formula & space group & case & functional & remark & result \\
\hline
tetragonal CsMnF$_4$ (cesium manganese fluoride) & P4/n & - & DFT (r2SCAN) & - & calculated maximum bandgap in the neighbourhood of the Fermi energy 1.490 eV; calculated energy of the lowest unoccupied state relative to the highest occupied state 1.490 eV \\
tetragonal NiSe (nickel selenide) & P4$_2$/mnm & (101)-oriented surface, d$_{slab}$ = 9.3 Å & hybrid DFT (HSE06) & - & calculated bandgap energy 0.00 eV \\
orthorhombic AsBa$_2$BiCd(110) & Cmc2$_1$ & d$_{slab}$ = 13.7 Å & hybrid DFT (HSE06) & - & average nearest-neighbor distance 2.935 angstrom; z$_{max}$ − z$_{min}$ of the slab's atomic positions 13.52 angstrom; shortest interatomic distance 2.644 angstrom \\
GaSI & Pmn21 & neutral S vacancy, 36-atom cell, from the pure elements & vdW-DF2 & doubtful: it includes the strain energy of another functional's geometry & defect formation enthalpy ΔH$_f$ 2.29 eV \\